Calculated properties

With a fit to the RPA's screening (on r²SCAN's bands), we obtain for GaAlSb2 (I-42d) an inverse screening length μ of 1.13 Å⁻¹.
With r²SCAN+U+rVV10, we obtain for trigonal Co<sub>5</sub>O<sub>8</sub> (P-3m1, #164) (remark: the magnetic order is undecided) a net magnetization of 0.03 Bohr magnetons per atom.
Calculations on orthorhombic Y<sub>2</sub>Ge<sub>3</sub> (Immm, #71) with DFT (r2SCAN) yield an average energy of a set of vacancies of 1.40 eV.
With DFT (r2SCAN), we obtain for Hf7AsO16 (P1) a bulk modulus K of 170 GPa.
Calculations on triclinic Rb<sub>8</sub>Sr<sub>8</sub>BiV<sub>7</sub>O<sub>32</sub> (P1, #1) with DFT (r2SCAN) yield an elastic shear modulus of 31 GPa and a modulus of elasticity in tension of 79 GPa.
Calculations on orthorhombic BaMn<sub>2</sub>AsN (Cmcm, #63) with DFT (r2SCAN) yield a bulk modulus K of 66 GPa.
Calculations on schiavinatoite (NbBO<sub>4</sub>) with r²SCAN+rVV10 yield a calculated E<sub>gap</sub> of 3.16 eV.
Calculations on YTe3 (Cmcm) with r²SCAN+D4 yield a D<sub>calc</sub> of 6.49 g/cm3, an energy above the lowest-energy combination of other phases of -16 meV/atom and a DOS at the Fermi level of 0.20 per eV per atom.
Calculations on the (201) surface of Zr4As2O13 (C2) with DFT (r2SCAN) yield a specific surface energy of 0.72 J m-2.
Calculations on the (01-11) facet of trigonal Ni(NO<sub>3</sub>)<sub>2</sub> (nickelous nitrate) (P3<sub>2</sub>21, #154) with r²SCAN+U+rVV10 yield a specific surface energy of 0.21 J m-2.
Calculations on rhombohedral BiAsSe<sub>3</sub> (R-3, #148) with vdW-DF-cx yield a D<sub>calc</sub> of 6.25 g/cm3 and an energy above the lowest-energy combination of other phases of 107 meV/atom.
With hybrid DFT (HSE06), we obtain for Ac2Si2S7 (P41212) a mean atomic volume of 26.5 Å³/atom.